Relaxed structures from a DFT study of interstitial He at the 90° Shockley partial in Si (Fd-3m)

They can include metastable forms and reference structures, such as a clean host or a free molecule. Learned potentials proposed many of the starting structures, and made any amorphous part.

The defect in the dipole's cell (HeSi576), relaxed in r2SCAN:
577
Lattice="18.8433 -18.9121 -0.0004 21.0148 18.9121 -0.0003 0 0 15.3992" pbc="T T T"
Si 16.451 -12.998 0.034
Si 23.089 -12.979 0.041
Si 18.667 -12.205 0.032
Si 25.263 -12.136 0.039
Si 11.926 -9.855 0.024
Si 7.473 -6.652 0.044
Si 9.705 -5.789 0.041
Si 35.892 0.397 0.034
Si 30.676 3.437 0.032
Si 30.697 5.834 0.023
Si 32.938 6.657 0.03
Si 26.249 9.062 0.001
Si 28.488 9.863 0.028
Si 15.183 12.155 0.046
Si 21.76 12.205 0.028
Si 17.372 12.948 0.009
Si 23.973 12.998 0.038
Si 17.296 15.283 0.028
Si 21.01 -16.148 0.083
Si 16.548 -15.357 0.072
Si 9.696 -3.372 0.061
Si 31.946 -2.848 0.142
Si 5.074 -2.746 0.094
Si 38.09 -0.402 0.087
Si 35.356 2.724 0.073
Si 8.643 2.9 0.125
Si 4.343 3.577 0.091
Si 23.88 15.358 0.072
Si 19.456 16.142 0.06
Si 4.745 -0.39 0.242
Si 2.492 0.406 0.162
Si 9.089 0.621 0.524
Si 32.514 -0.615 0.689
Si 11.357 0.629 1.423
Si 15.739 -0.399 1.697
Si 24.662 0.404 1.733
Si 19.892 -3.551 1.839
Si 13.147 -3.477 1.822
Si 26.466 -3.539 1.85
Si 15.446 -2.745 1.823
Si 22.128 -2.74 1.837
Si 34.703 -0.574 1.761
Si 22.401 -0.39 1.773
Si 28.937 -0.427 1.764
Si 18 0.39 1.765
Si 18.277 2.739 1.826
Si 24.954 2.751 1.845
Si 11.771 2.911 1.786
Si 20.513 3.545 1.842
Si 13.985 3.597 1.809
Si 15.269 -12.264 1.948
Si 15.268 -9.878 1.92
Si 21.95 -9.838 1.919
Si 28.518 -9.793 1.876
Si 17.505 -9.08 1.913
Si 10.809 -9.03 1.95
Si 24.148 -9.022 1.915
Si 30.736 -6.778 1.878
Si 17.547 -6.71 1.877
Si 24.177 -6.675 1.883
Si 13.083 -5.858 1.875
Si 19.782 -5.912 1.875
Si 26.386 -5.887 1.871
Si 28.68 -2.784 1.878
Si 27.248 3.495 1.857
Si 14.048 5.936 1.852
Si 20.625 5.903 1.876
Si 27.323 5.873 1.894
Si 16.256 6.697 1.875
Si 22.857 6.699 1.887
Si 9.682 6.802 1.865
Si 16.283 9.039 1.916
Si 22.896 9.062 1.919
Si 11.898 9.816 1.874
Si 18.481 9.841 1.919
Si 25.126 9.85 1.93
Si 17.694 -16.151 1.996
Si 19.89 -15.35 2
Si 19.785 -12.995 1.96
Si 21.983 -12.194 1.959
Si 10.825 -6.625 1.953
Si 32.927 -6.019 1.991
Si 6.319 -5.884 1.975
Si 6.248 -3.512 2.008
Si 35.067 -2.887 1.964
Si 8.469 -2.648 2.022
Si 31.709 2.649 2.025
Si 5.436 2.77 2.027
Si 34.058 3.39 1.975
Si 7.564 3.664 2.037
Si 34.043 5.805 1.953
Si 7.504 5.996 1.969
Si 29.581 6.638 1.958
Si 29.601 9.039 1.955
Si 18.452 12.193 1.954
Si 25.107 12.22 1.959
Si 20.647 12.993 1.959
Si 20.548 15.347 1.992
Si 22.742 16.149 2.004
Si 32.885 -3.701 2.081
Si 1.427 -0.403 2.084
Si 39.037 0.403 2.059
Si 5.808 0.423 2.194
Si 31.115 0.343 2.268
Si 8.087 -0.31 2.383
Si 12.373 -0.305 3.418
Si 14.665 0.403 3.597
Si 27.804 0.37 3.639
Si 12.026 -2.648 3.739
Si 19.074 -0.406 3.698
Si 25.592 -0.393 3.711
Si 21.328 0.404 3.71
Si 14.991 2.748 3.726
Si 10.77 3.762 3.736
Si 18.625 -9.858 3.841
Si 25.216 -9.829 3.845
Si 14.159 -9.062 3.84
Si 20.841 -9.059 3.838
Si 27.411 -9.057 3.804
Si 14.193 -6.678 3.803
Si 20.874 -6.701 3.804
Si 27.408 -6.741 3.795
Si 29.625 -6.077 3.797
Si 16.447 -5.911 3.796
Si 23.087 -5.895 3.803
Si 29.582 -3.779 3.795
Si 16.547 -3.546 3.755
Si 23.182 -3.541 3.77
Si 18.808 -2.758 3.76
Si 25.397 -2.747 3.766
Si 28.306 2.693 3.821
Si 21.596 2.755 3.765
Si 17.214 3.533 3.755
Si 23.853 3.549 3.775
Si 17.32 5.889 3.796
Si 23.961 5.911 3.809
Si 10.775 6.067 3.779
Si 12.993 6.745 3.78
Si 19.535 6.691 3.805
Si 26.213 6.684 3.824
Si 19.572 9.048 3.839
Si 12.997 9.066 3.803
Si 21.785 9.847 3.848
Si 21.003 -16.155 3.932
Si 16.513 -15.377 3.898
Si 16.43 -13.015 3.875
Si 23.077 -12.994 3.89
Si 18.65 -12.219 3.874
Si 25.248 -12.161 3.888
Si 11.922 -9.867 3.869
Si 7.475 -6.654 3.895
Si 9.706 -5.79 3.89
Si 9.699 -3.373 3.91
Si 5.072 -2.748 3.945
He 33.652 -1.552 3.864
Si 37.851 -0.409 3.921
Si 35.528 0.355 3.863
Si 35.302 2.72 3.89
Si 4.335 3.566 3.941
Si 30.678 5.824 3.916
Si 32.927 6.64 3.882
Si 26.249 9.062 3.853
Si 15.201 9.819 3.851
Si 28.489 9.861 3.881
Si 15.177 12.148 3.907
Si 21.758 12.206 3.881
Si 17.349 12.979 3.889
Si 23.972 12.997 3.889
Si 17.267 15.327 3.94
Si 23.877 15.357 3.924
Si 19.428 16.158 3.916
Si 31.687 -2.925 3.991
Si 2.487 0.401 4.015
Si 8.645 2.9 3.974
Si 30.636 3.426 3.962
Si 4.744 -0.392 4.095
Si 31.13 -0.645 4.436
Si 9.094 0.621 4.372
Si 11.36 0.63 5.272
Si 28.932 -0.644 5.39
Si 15.74 -0.399 5.548
Si 18.002 0.388 5.619
Si 24.582 0.42 5.647
Si 11.771 2.912 5.635
Si 28.516 -9.794 5.727
Si 30.733 -6.785 5.733
Si 17.553 -6.701 5.727
Si 24.145 -6.709 5.734
Si 13.084 -5.86 5.724
Si 19.785 -5.909 5.726
Si 26.347 -5.946 5.719
Si 26.38 -3.614 5.703
Si 13.149 -3.478 5.672
Si 19.889 -3.55 5.693
Si 28.58 -2.932 5.698
Si 15.448 -2.746 5.674
Si 22.121 -2.742 5.696
Si 22.352 -0.389 5.661
Si 18.278 2.737 5.677
Si 24.929 2.762 5.714
Si 20.513 3.543 5.695
Si 27.217 3.52 5.741
Si 13.985 3.597 5.659
Si 14.047 5.936 5.701
Si 20.625 5.901 5.727
Si 16.256 6.694 5.727
Si 22.857 6.698 5.739
Si 9.682 6.802 5.716
Si 11.9 9.811 5.73
Si 17.664 -16.156 5.831
Si 19.868 -15.361 5.841
Si 13.077 -13.035 5.809
Si 19.769 -13.005 5.806
Si 15.304 -12.224 5.798
Si 21.969 -12.209 5.806
Si 15.285 -9.851 5.769
Si 21.933 -9.855 5.769
Si 17.517 -9.065 5.762
Si 10.81 -9.034 5.799
Si 24.128 -9.05 5.765
Si 10.828 -6.627 5.802
Si 32.912 -5.976 5.823
Si 6.321 -5.885 5.824
Si 34.157 3.501 5.83
Si 27.312 5.89 5.761
Si 7.504 5.995 5.819
Si 29.572 6.649 5.83
Si 16.282 9.036 5.768
Si 29.599 9.046 5.815
Si 22.897 9.061 5.769
Si 18.479 9.84 5.769
Si 25.127 9.85 5.782
Si 18.448 12.192 5.804
Si 25.11 12.219 5.808
Si 20.64 13.002 5.806
Si 20.54 15.36 5.84
Si 32.843 -3.641 5.891
Si 6.252 -3.514 5.856
Si 34.987 -2.765 5.866
Si 8.472 -2.649 5.869
Si 1.371 -0.405 5.902
Si 34.601 -0.406 5.946
Si 38.947 0.392 5.859
Si 31.925 2.657 5.871
Si 5.438 2.77 5.874
Si 7.565 3.664 5.886
Si 22.735 16.152 5.85
Si 5.818 0.424 6.037
Si 8.094 -0.31 6.23
Si 32.294 0.313 6.204
Si 12.374 -0.305 7.268
Si 28.002 0.315 7.372
Si 14.667 0.404 7.449
Si 25.716 -0.399 7.508
Si 27.42 -6.73 7.647
Si 29.64 -6.05 7.65
Si 16.449 -5.909 7.648
Si 29.639 -3.746 7.629
Si 16.547 -3.545 7.608
Si 23.184 -3.536 7.628
Si 18.807 -2.758 7.616
Si 25.4 -2.745 7.619
Si 12.027 -2.648 7.588
Si 19.058 -0.405 7.564
Si 21.303 0.406 7.589
Si 14.989 2.749 7.577
Si 28.375 2.661 7.625
Si 21.588 2.756 7.625
Si 17.213 3.531 7.605
Si 23.843 3.556 7.642
Si 10.77 3.762 7.586
Si 17.32 5.886 7.645
Si 10.775 6.067 7.63
Si 12.994 6.743 7.632
Si 16.448 -12.995 7.729
Si 23.076 -12.993 7.737
Si 18.663 -12.207 7.727
Si 25.249 -12.158 7.737
Si 11.925 -9.857 7.722
Si 18.632 -9.847 7.693
Si 25.22 -9.825 7.695
Si 14.165 -9.056 7.691
Si 20.846 -9.054 7.69
Si 27.418 -9.049 7.656
Si 7.476 -6.65 7.747
Si 14.195 -6.675 7.655
Si 20.877 -6.696 7.657
Si 23.09 -5.892 7.656
Si 9.708 -5.79 7.739
Si 23.957 5.917 7.667
Si 19.534 6.689 7.655
Si 26.208 6.694 7.686
Si 32.941 6.654 7.734
Si 19.573 9.046 7.686
Si 12.998 9.063 7.657
Si 26.248 9.069 7.708
Si 15.196 9.835 7.692
Si 21.785 9.848 7.695
Si 28.489 9.866 7.737
Si 15.166 12.17 7.739
Si 21.759 12.208 7.722
Si 17.344 12.991 7.728
Si 23.972 13 7.734
Si 20.998 -16.154 7.772
Si 16.545 -15.354 7.759
Si 9.7 -3.374 7.758
Si 31.77 -2.881 7.84
Si 5.075 -2.745 7.788
Si 37.934 -0.397 7.823
Si 2.475 0.401 7.827
Si 35.672 0.406 7.849
Si 35.345 2.761 7.769
Si 8.644 2.9 7.824
Si 30.715 3.372 7.778
Si 4.332 3.567 7.785
Si 30.708 5.792 7.751
Si 17.247 15.343 7.773
Si 23.881 15.36 7.766
Si 19.422 16.158 7.769
Si 4.736 -0.39 7.922
Si 9.097 0.623 8.22
Si 31.332 -0.6 8.257
Si 11.361 0.631 9.121
Si 29.07 -0.609 9.199
Si 15.734 -0.399 9.405
Si 26.434 -3.582 9.543
Si 13.147 -3.477 9.523
Si 19.896 -3.545 9.548
Si 28.65 -2.892 9.535
Si 15.446 -2.746 9.526
Si 22.409 -0.389 9.495
Si 17.993 0.39 9.481
Si 24.673 0.404 9.46
Si 18.272 2.738 9.531
Si 11.771 2.914 9.486
Si 20.506 3.544 9.549
Si 13.984 3.6 9.511
Si 15.292 -9.842 9.621
Si 21.946 -9.843 9.62
Si 28.518 -9.792 9.579
Si 17.523 -9.058 9.615
Si 24.142 -9.035 9.616
Si 30.739 -6.779 9.585
Si 17.557 -6.695 9.579
Si 24.165 -6.691 9.584
Si 13.084 -5.858 9.575
Si 19.79 -5.904 9.579
Si 26.371 -5.92 9.569
Si 22.13 -2.738 9.551
Si 24.964 2.752 9.55
Si 27.266 3.489 9.559
Si 14.046 5.941 9.555
Si 20.623 5.901 9.577
Si 27.331 5.869 9.596
Si 16.255 6.698 9.572
Si 22.851 6.703 9.591
Si 9.682 6.804 9.567
Si 16.281 9.041 9.608
Si 22.895 9.065 9.618
Si 11.902 9.816 9.582
Si 18.48 9.842 9.612
Si 25.124 9.857 9.632
Si 18.453 12.195 9.64
Si 17.698 -16.142 9.687
Si 19.894 -15.347 9.694
Si 13.087 -13.018 9.664
Si 19.786 -12.992 9.657
Si 15.316 -12.213 9.652
Si 21.983 -12.197 9.657
Si 10.813 -9.03 9.65
Si 10.827 -6.624 9.653
Si 32.921 -5.978 9.674
Si 6.319 -5.878 9.672
Si 32.863 -3.645 9.747
Si 6.251 -3.507 9.703
Si 34.999 -2.768 9.705
Si 8.472 -2.647 9.717
Si 39.059 0.414 9.715
Si 31.96 2.648 9.736
Si 5.433 2.771 9.722
Si 34.177 3.524 9.691
Si 7.562 3.665 9.735
Si 7.504 5.996 9.669
Si 29.593 6.626 9.666
Si 29.607 9.033 9.658
Si 25.108 12.225 9.657
Si 20.648 12.997 9.65
Si 20.554 15.352 9.678
Si 22.747 16.151 9.694
Si 1.441 -0.399 9.754
Si 34.635 -0.418 9.808
Si 5.81 0.424 9.874
Si 8.089 -0.309 10.072
Si 32.36 0.313 10.125
Si 12.367 -0.306 11.12
Si 28.086 0.323 11.213
Si 14.657 0.404 11.3
Si 12.024 -2.648 11.439
Si 19.084 -0.404 11.409
Si 25.781 -0.392 11.352
Si 21.344 0.404 11.426
Si 14.987 2.747 11.427
Si 10.768 3.764 11.437
Si 18.641 -9.839 11.544
Si 25.229 -9.816 11.546
Si 14.168 -9.051 11.543
Si 20.856 -9.045 11.541
Si 27.425 -9.037 11.507
Si 14.197 -6.67 11.506
Si 20.89 -6.687 11.508
Si 27.435 -6.715 11.498
Si 29.654 -6.031 11.503
Si 16.451 -5.905 11.499
Si 23.106 -5.881 11.506
Si 29.667 -3.723 11.485
Si 16.549 -3.542 11.458
Si 23.213 -3.525 11.475
Si 18.81 -2.754 11.467
Si 25.44 -2.733 11.465
Si 28.402 2.669 11.474
Si 21.6 2.756 11.467
Si 17.209 3.536 11.456
Si 23.858 3.548 11.474
Si 17.317 5.891 11.494
Si 23.962 5.911 11.508
Si 10.774 6.07 11.482
Si 19.533 6.689 11.502
Si 26.214 6.685 11.518
Si 12.991 6.753 11.486
Si 19.575 9.043 11.53
Si 12.997 9.077 11.513
Si 26.25 9.064 11.55
Si 15.203 9.827 11.538
Si 21.785 9.847 11.545
Si 21.009 -16.148 11.629
Si 16.568 -15.343 11.611
Si 16.462 -12.985 11.581
Si 23.083 -12.986 11.59
Si 18.676 -12.198 11.578
Si 25.256 -12.15 11.589
Si 11.929 -9.851 11.575
Si 7.473 -6.648 11.591
Si 9.706 -5.788 11.589
Si 9.696 -3.372 11.609
Si 5.078 -2.745 11.639
Si 38.032 -0.396 11.642
Si 35.809 0.42 11.621
Si 35.376 2.763 11.612
Si 30.741 3.374 11.634
Si 4.34 3.573 11.639
Si 30.72 5.795 11.602
Si 32.95 6.663 11.589
Si 28.488 9.868 11.575
Si 15.186 12.157 11.58
Si 21.763 12.206 11.572
Si 17.362 12.982 11.57
Si 23.975 13 11.585
Si 17.282 15.332 11.6
Si 23.884 15.359 11.616
Si 19.452 16.152 11.607
Si 31.808 -2.886 11.706
Si 2.516 0.41 11.685
Si 8.641 2.902 11.674
Si 4.761 -0.387 11.779
Si 9.085 0.623 12.07
Si 31.415 -0.611 12.191
Si 11.352 0.629 12.972
Si 29.137 -0.582 13.077
Si 15.736 -0.399 13.248
Si 22.439 -0.387 13.344
Si 17.997 0.391 13.317
Si 24.716 0.403 13.31
Si 11.768 2.911 13.335
Si 28.524 -9.78 13.431
Si 17.561 -6.692 13.428
Si 24.178 -6.681 13.436
Si 30.746 -6.743 13.449
Si 13.083 -5.858 13.426
Si 19.795 -5.9 13.427
Si 26.387 -5.904 13.422
Si 26.463 -3.566 13.398
Si 13.146 -3.477 13.373
Si 19.905 -3.541 13.393
Si 28.68 -2.856 13.391
Si 15.444 -2.745 13.375
Si 22.144 -2.733 13.394
Si 18.277 2.74 13.376
Si 24.963 2.754 13.392
Si 20.512 3.546 13.392
Si 27.253 3.498 13.391
Si 13.982 3.597 13.359
Si 14.046 5.935 13.401
Si 20.625 5.904 13.425
Si 27.325 5.876 13.438
Si 16.253 6.698 13.423
Si 22.856 6.699 13.436
Si 9.685 6.813 13.419
Si 11.902 9.843 13.44
Si 17.699 -16.144 13.546
Si 13.102 -13.013 13.513
Si 19.788 -12.99 13.511
Si 15.325 -12.206 13.502
Si 21.986 -12.192 13.51
Si 15.297 -9.837 13.472
Si 21.952 -9.837 13.472
Si 17.528 -9.054 13.464
Si 10.811 -9.027 13.5
Si 24.149 -9.025 13.467
Si 10.826 -6.622 13.504
Si 32.948 -6 13.517
Si 6.319 -5.883 13.523
Si 35.051 -2.779 13.525
Si 34.83 -0.408 13.544
Si 34.204 3.53 13.54
Si 7.508 6.002 13.52
Si 29.579 6.652 13.495
Si 16.282 9.04 13.461
Si 29.601 9.049 13.498
Si 22.896 9.062 13.467
Si 18.485 9.829 13.457
Si 25.126 9.85 13.479
Si 18.463 12.174 13.481
Si 25.108 12.22 13.508
Si 20.653 12.992 13.501
Si 20.561 15.346 13.529
Si 22.753 16.151 13.546
Si 19.894 -15.345 13.55
Si 32.925 -3.677 13.585
Si 6.249 -3.511 13.556
Si 8.469 -2.648 13.57
Si 1.469 -0.396 13.602
Si 39.102 0.417 13.559
Si 31.995 2.665 13.596
Si 5.438 2.774 13.576
Si 7.566 3.669 13.587
Si 5.809 0.426 13.74
Si 8.087 -0.309 13.931
Si 32.63 0.363 13.921
Si 12.368 -0.305 14.968
Si 28.147 0.339 15.102
Si 14.661 0.404 15.146
Si 19.075 -0.404 15.246
Si 25.818 -0.393 15.216
Si 16.449 -5.908 15.347
Si 16.548 -3.544 15.305
Si 23.214 -3.524 15.322
Si 18.809 -2.755 15.31
Si 25.442 -2.729 15.313
Si 12.023 -2.648 15.289
Si 21.329 0.405 15.255
Si 14.989 2.748 15.275
Si 28.373 2.696 15.31
Si 21.599 2.756 15.313
Si 17.212 3.535 15.303
Si 23.858 3.548 15.321
Si 10.768 3.761 15.286
Si 17.319 5.891 15.344
Si 10.775 6.066 15.329
Si 12.994 6.743 15.331
Si 18.636 -9.845 15.395
Si 25.244 -9.796 15.396
Si 14.163 -9.056 15.392
Si 20.852 -9.047 15.391
Si 27.444 -9.002 15.358
Si 14.195 -6.674 15.355
Si 20.888 -6.689 15.356
Si 27.47 -6.667 15.352
Si 23.104 -5.88 15.354
Si 29.687 -5.923 15.365
Si 29.735 -3.575 15.365
Si 23.962 5.911 15.357
Si 19.534 6.692 15.354
Si 26.214 6.682 15.369
Si 19.573 9.049 15.387
Si 13 9.064 15.354
Si 15.202 9.825 15.394
Si 21.786 9.846 15.396
